DFT results

Crystal & Symmetry & System & Method & Remark & Isotropic ⁶⁹Ga hyperfine coupling a [MHz] & Axial ⁶⁹Ga hyperfine coupling b (A∥ = a + 2b) [MHz] \\
\hline
alpha-GaN & - & Os at the Ga position (OsGa), charge +2, spin 1/2, about Cs symmetry, nucleus: Ga with 4 N at 1.91 to 2.06 Å, 3.17 Å from the atom with the most spin, mean of 2 alike & DD-PBE0 on HSE06 geometries & the isotropic part lacks core polarization & 50.7 & 6.73 \\
beta-Ga2O3 & C2/m & Li on Ga's site next to Li on Ga's site, charge -1, spin 1/2, on the Ga site with 4 O at a mean 1.84 Å and the Ga site with 4 O at a mean 1.84 Å, about C2 symmetry, nucleus: Ga with 6 O at 1.94 to 2.10 Å, 1.94 Å from the atom with the most spin, mean of 2 alike & PBEsol on HSE06 geometries & the isotropic part lacks core polarization & -44.4 & 0.64 \\